DFT results

[ωB97X-D3(BJ)] protolysis reaction RhF6(g) + CH3CH(CH3)OH(g) → Rh(CH3CH(CH3)O)F5(g) + HF(g) (remark: spin-contaminated): activation entropy at 298 K and 1 bar (from separated reactants, doublet path) = -139.1 J/(mol K), zero-point contribution to the activation enthalpy (from separated reactants, doublet path) = -9.1 kJ/mol
[ωB97X-D3(BJ)] protolysis reaction ZrCl4(g) + (CH3)3CNH2(g) → Zr((CH3)3CNH)Cl3(g) + HCl(g): activation entropy at 298 K and 1 bar (from separated reactants, singlet path) = -147.0 J/(mol K), zero-point contribution to the activation enthalpy (from separated reactants, singlet path) = -10.8 kJ/mol